Calculated properties

Within LAK on r2SCAN geometries, an In atom (bonded to 5 O at 2.02 to 2.37 Å) in InGaZnO4 quenched into the amorphous state at 270 K ps⁻¹ (sample 8, generated by quenching, no defect introduced) (remark: such values missed their lab check, which had only other elements; a learned potential made the glass) is found to have a C_Q(¹¹⁵In) of -157 MHz.